Simulation summary

An Al atom occupying a Ga lattice site (Al_Ga) in hexagonal YGaO3 [P63cm, hexagonal] (1 in every 6 substituted) was studied in DFT-HSE06, where its calculated largest gap near E_F equals 4.858 eV and its calculated energy gap between occupied and unoccupied states equals 4.858 eV. IrAl3 [Cmcm, orthorhombic] was studied in DFT-r2SCAN, where its cell length a equals 2.989 Å, its cell length b equals 9.473 Å, its unit cell dimension c equals 8.423 Å, its crystal density equals 7.609 g/cm3, its nearest-neighbor distance averaged over all atoms equals 2.571 Å and its separation of the closest pair of atoms equals 2.567 Å. Within DFT-PBEsol, Pb substituting for Cu in NaCuMnSe2 [Cm] (1 in 6) (remark: doubtful: it relaxed to a cell whose proportions differ from the given one's by over 8%) is found to have a net spin magnetisation per cell of 1 μ_B and a largest atomic spin magnetic moment of 3.999 μ_B. Within SOGGA11, a neutral Y-on-Ag antisite (Y_Ag) in YAgSnTe3 [P21/m, monoclinic] (24-atom supercell, referenced to the pure elements) (remark: doubtful: it includes the strain energy of another functional's geometry) is found to have an E_f of -1.3 eV. A Mg atom occupying a Li lattice site (Mg_Li) (next to 6 Cl) in Li4Cl3Br [Pm-3m, cubic] (1 in every 32 substituted) was studied in DFT-r2SCAN, where its net spin magnetisation per cell equals 1 μ_B, its largest atomic spin magnetic moment equals 0.218 μ_B and its median photon energy of the optical transitions equals 10.26 eV. Within DFT-HSE06, the (110) surface of Pt4AuCu [P4/mmm] (7.8 Å film) is found to have a mean density of states in a window of roughly ±0.2 eV centred on E_F of 0.587 states/eV per atom. A neutral Sb vacancy defect (Vac_Sb) (site 1 of 2) in Al5AsSb4 [Imm2, orthorhombic] (50 atoms/cell) was studied in DFT-PBEsol (remark: doubtful: the moment doesn't fit the electron count, so bands are partly filled on this k-mesh), where its net spin magnetisation per cell equals 0.576 μ_B and its largest atomic spin magnetic moment equals 0.069 μ_B. Within DFT (LDA), neutral interstitial C (C_i) in BaIr2B2 [I4/mmm, tetragonal] (25 atoms/cell) is found to have a mean density of states in a window of roughly ±0.4 eV centred on E_F of 0.326 states/eV per atom. Within DFT-HSE06, the (10-10) surface of PtPd2Te6 [R-3] (8.1 Å film) is found to have a calculated energy gap of 0.0 eV. Within HISS, the (11-20) surface of NaTl2CrCl6 [P-3m1] (6.9 Å film) is found to have a calculated energy gap of 4.5 eV. SrRh2As2 [P21/c, monoclinic] was studied in HSE12s, where its mean density of states in a window of roughly ±0.4 eV centred on E_F equals 0.283 states/eV per atom. AuInSb(11-20) surface [P3m1, trigonal] (8.1 Å thick layer) was studied in HSEsol, where its calculated energy gap equals 0.0 eV. Within PBEsol+DMFT, a Nb atom occupying a Ta lattice site (Nb_Ta) in TaFe [Pm-3m, cubic] (1 in every 16 substituted) is found to have a max. long-lived d moment (PM state) of 0.910 μ_B and a largest instantaneous d-electron local moment of 1.881 μ_B. Within rVV10, Bi substituting for Se (next to 1 Ga and 2 In) in In3GaSe2S2 [Cm] (1 in 6) (remark: doubtful: the moment doesn't fit the electron count, so bands are partly filled on this k-mesh) is found to have a calculated largest gap near E_F of 0.445 eV and a calculated energy gap between occupied and unoccupied states of 0.000 eV. HfZrVSe6 [R3, rhombohedral] was studied in MACE-MPA-0 (machine-learned potential) (remark: doubtful: it includes the strain energy of another functional's geometry), where its E_form equals -1.1 eV per atom. Within DFT-PBEsol, BeCd2SeTe2(010) surface [Imm2, orthorhombic] (8.5 Å thick layer) is found to have an electron affinity χ of 3.8 eV. Within DFT (LDA), FePt2Ga(100) surface [I4/mmm, tetragonal] (7.8 Å thick layer) is found to have a workfunction of 5.2 eV. A neutral K vacancy (14-fold site) in K5PtAuO2 [P4/mmm] (36-atom cell) was studied in mBEEF, where its net spin magnetisation per cell equals 1 μ_B and its largest atomic spin magnetic moment equals 0.259 μ_B. A S atom occupying an O lattice site (S_O) (6-fold site) in BaLaFeNbO6 [I-4, tetragonal] (1 in every 24 substituted) was studied in HSEsol, where its net spin magnetisation per cell equals 16 μ_B and its largest atomic spin magnetic moment equals 3.590 μ_B. Within PET-MAD-S 1.6 (machine-learned potential), Pb6Sn4S6TeSe3 [Cm, monoclinic] is found to have a V/N of 28 Å^3/atom. Within DFT-HSE06, an I atom occupying a S lattice site (I_S) in NbS [P-3m1, trigonal] (1 in every 18 substituted) is found to have a ΔE_sub of 3.8 eV. Within DFT-PBEsol, the (010) surface of Ba2MgAl2As4 [C2/m] (8.1 Å film) is found to have a surface energy of 0.9 J/m^2. The (100) surface of Cd5SSe4 [I-4] (19.1 Å film) was studied in DFT-PBEsol, where its calculated energy gap equals 0.5 eV. A neutral Pb vacancy defect (Vac_Pb) (next to 6 S) in Pb4S3Se [R-3m, rhombohedral] (32-atom supercell, referenced to the pure elements) was studied in r2SCAN+rVV10, where its E_f equals 2.7 eV.